Computed values

DFT-LDA gives N_{P} (site 3 of 3) in ordered In₀.₆Al₀.₄P₀.₆Sb₀.₄ in Cm (substitution level 1/9) (remark: doubtful: it includes the strain energy of another functional's geometry) a ΔE_sub of 0.04 eV. PET-OMat-S (machine-learned potential) gives Ir substituting for Pt (next to 3 Hf, 1 In and 8 Pt) in HfPt4In in P21/m (1 in 16) a ΔE_sub of 0.64 eV. rVV10 gives Cl_{Se} (site 2 of 3) in ordered GeS₀.₂₅Se₀.₇₅ in Pc (substitution level 1/12) a ΔE_sub of -0.15 eV. r²SCAN gives In substituting for Al (15-fold site) in Nb3CrAl2C2 in P3m1 (1 in 8) a ΔE_sub of 0.51 eV.